DFT results

Task: estimate the rev-vdW-DF2//r2SCAN+rVV10 result for the reaction TiI4 → TiI3* + I* (opening one of the surface's Si-Si bonds) on Si(100)-(2×1), with one H on each dimer atom (1.18 nm² cell) (remark: not checked against measurements).
Answer: reaction energy (from the separated reactants to the adsorbed products) 0.53 eV

Q: What does rev-vdW-DF2 give for the surface reaction Ta(CO)₂_ads → Ta(CO)_ads + CO_ads on Al₃Ta(110), Al termination (remark: this method missed its lab check)?
A: The activation barrier from the adsorbed reactant is 1.43 eV.

Q: What does transition-state theory on rev-vdW-DF2//r2SCAN+rVV10 give for the reaction O-H* + APTES → O-Si(OEt)2(C3H8N)* + EtOH (APTES = (3-aminopropyl)triethoxysilane) on amorphous HfO2 with 6.7 OH per nm² (1.19 nm² cell, gas at 10 Pa) (remark: this method missed its lab check on sticking probabilities; one patch of a glass that a learned potential made; with estimated vibrations)?
A: The Arrhenius activation energy of the reaction from the adsorbed state (250 °C) is 0.90 eV, the log10 of the rate constant of the reaction from the adsorbed state in s⁻¹ (250 °C) is 3.1, the log10 of the reverse rate constant in s⁻¹ (250 °C) is 2.1 and the log10 of the reaction probability per collision (250 °C) is -2.2.

Q: What does transition-state theory on rev-vdW-DF2//r2SCAN+rVV10 give for trimethylaluminium adsorbed on clean (100)-oriented TiN surface (supercell area of 1.16 nm²) (remark: not checked against measurements)?
A: The Arrhenius activation energy of molecular desorption (250 °C) is 1.69 eV, the log10 of the rate constant of molecular desorption in s⁻¹ (150 °C) is -0.8, the log10 of the rate constant of molecular desorption in s⁻¹ (250 °C) is 3.0, the log10 of the rate constant of molecular desorption in s⁻¹ (350 °C) is 5.6 and the log10 of the rate constant of molecular desorption in s⁻¹ (450 °C) is 7.5.

Task: estimate the r2SCAN+rVV10 result for an I atom (bonded to Zn of the surface; accepting an H bond from O) of reacted SiH2I2 (split into SiH2 (on O), I (on Zn) and I (on In)) on amorphous InGaZnO₄ surface with OH at an areal density of 6.9 nm⁻² (adsorbed at an areal density of 0.86/nm²) (remark: one small patch, and a learned potential made the glass; the surface is metastable, as it has a lower form; other products may be lower).
Answer: bond length I-Zn (to the surface) 2.52 Å, hydrogen-bond length from H to its acceptor (accepted from O) 2.62 Å and height above the adsorbate-free surface's top heavy atom 1.4 Å

Q: What does HSE06 on r2SCAN+rVV10 geometries give for a freestanding ZrO₂ membrane with (001) faces and 6 cation layers, derived from the polar oIII polymorph (Pca2_1) (polarization axis c, +3% applied biaxial strain, 1 OH⁻ bound to the positively poled surface and as many H⁺ to the negatively poled one per 28 Å² cell) (remark: not checked against measurements; includes the effect of the field from its faces' net charge; rough, as the bare film leaves this phase)?
A: The energy change from the bare film (per pair of charges put on the faces, taking up H2O, negative if favorable) is 0.009 eV.

Q: What does ωB97X-D3(BJ) give for the gas-phase reaction MoO2Br2 + cyclo[CH2SiH2CH2SiH2] → MoO2(CH2SiH2CH2SiH2Br)Br (second reactant: a molecular model of a carbosilane ring of two Si; surface modeled: a low-k organosilicate)?
A: The Mo-Br distance (reacting bond in the first reactant) is 2.38 Å, the Mo-Br Mayer bond order (reacting bond in the first reactant) is 1.03, the Hirshfeld charge on the Mo in the first reactant is 0.83 e, the Si-C distance (reacting bond in the second reactant) is 1.89 Å, the Si-C Mayer bond order (reacting bond in the second reactant) is 1.03 and the Hirshfeld charge on the Si at the reaction site in the second reactant is 0.34 e.

Q: What does rev-vdW-DF2 give for the step from cyclo[C(C(CH₃)₂)CH(O)CHC(CH₂)CHCH]* and O* (initial state) to cyclo[C(C(CH₂)(CH₃))CH(O)CHC(CH₂)CHCH]* and OH* (final state) on the Ru(0001) facet (remark: this method missed its lab check)?
A: The activation barrier from the separately adsorbed reactants is 1.01 eV.

Q: What does RPBE give for Cl diffusion in bulk bcc W (remark: the same calculation in r2SCAN missed its lab check)?
A: The energy of the substitutional Cl above the most stable state of Cl there is 0.00 eV, the energy of the pair of substitutional Cl and a vacancy on W sites above the most stable state of Cl there is 1.64 eV and the energy of the Cl interstitial or interstitialcy above the most stable state of Cl there is 3.78 eV.

Q: What does rev-vdW-DF2 give for solid Si2H6O (SMILES [SiH3]O[SiH3]) (molecular solid, space group P212121, 4 formula units in the primitive cell)?
A: The mean Si-O bond length is 1.660 Å, the shortest intermolecular Si-O contact is 2.96 Å, the shortest intermolecular Si-Si contact is 3.83 Å and the shortest intermolecular Si-H contact is 3.00 Å.

Task: estimate the BEEF-vdW on rev-vdW-DF2 geometries result for an ordered monolayer of the phosphonic acid C12H27O3P (R-PO(OH)2 → RPO3H* + H*, R = dodecyl, H* on a surface anion) on bare wurtzite ZnO(10-10) (coverage 2.39 molecules nm⁻², 2 per surface cell) (remark: not checked against measurements).
Answer: reaction energy per molecule (from the uncoated surface and the gas, negative if favourable) -3.67 eV

Q: What does r2SCAN+rVV10 give for SiH3(NMe2) adsorbed on amorphous SiO2 with 4.1 OH per nm² (adsorbed as the whole molecule, 0.69 per square nanometre) (remark: this method missed its lab check; one small patch, and a learned potential made the glass; the surface is metastable, as it has a lower form)?
A: The adsorption energy (negative if bound) is -0.82 eV.

Q: What does DFT-PBEsol give for calcium- and zirconium-codoped wurtzite AlN, with 16.7% and 16.7% of cation sites occupied, respectively ((0001) film, 0% epitaxial strain, one Al₃₂Ca₈Zr₈N₄₈ SQS supercell, single-domain state) (remark: not checked against measurements)?
A: The piezoelectric constant e33 is 1.93 C/m², the piezoelectric constant e31 is -0.75 C/m², the piezoelectric constant e15 is -0.34 C/m² and the piezoelectric constant e31,f of a clamped film is -1.85 C/m².

Task: estimate the B2GP-PLYP-D3(BJ)//ωB97X-D3(BJ) result for F⁻ production by DEA to gas-phase CH₃CF₂CH₃ with CH₃CFCH₃ as the neutral fragment (parent molecule: 2,2-difluoropropane) (remark: not checked against measurements).
Answer: thermochemical threshold energy at 0 K 1.76 eV

Task: estimate the DFT (r2SCAN) result for a Zn atom (bonded to 5 O; to 4 O without the defect; 2.53 Å from the defect) at interstitial H (charge -1; as a hydroxyl; nearest metals Zn at 2.5 Å, Zn at 2.5 Å, Zn at 2.6 Å, Zn at 2.6 Å and In at 2.7 Å) in amorphous In-Zn-O with In:Zn = 1:2 (remark: not checked against measurements; a learned potential made the glass; it may ionize in a larger cell; metals trap two of the electrons, and in HSE06 such forms are almost never as stable as charge +1; without the cell's charged background, about 0.2 eV higher per unit of positive charge; with the core hole its sign may differ).
Answer: initial-state Zn 1s binding-energy shift (relative to its element's mean in the defect-free film) -0.20 eV and initial-state Zn 1s binding-energy shift (relative to the same atom without the defect) -0.61 eV

Task: estimate the PBE0-D3(BJ)//ωB97X-D3(BJ) result for the gas-phase ion-pair formation e⁻ + SiH3(nBu) → SiH3⁻ + nBu⁺ (rearranged) + e⁻ (remark: not checked against measurements).
Answer: thermochemical threshold energy at 0 K 9.18 eV